Simulation summary

| Formula | Case | Functional | Remark | ε(+1/0) − E_VBM, 4H-SiC [eV] |
|---|---|---|---|---|
| O vacancy with added H and OH near the interface of nitrided SiO2 on the polar faces of 4H-SiC | Si-face (0001) 4H-SiC/nitrided a-SiO2 interface 1, 0.9 Å on the SiO2 side | HISS | one site in one model; one charge is only metastable; a lower structure may be missing; its rebonding leaves an atom further out short of a bond; the defect moves or rebonds away from this site; the same calculation in HSE06 missed its lab check | -0.01 |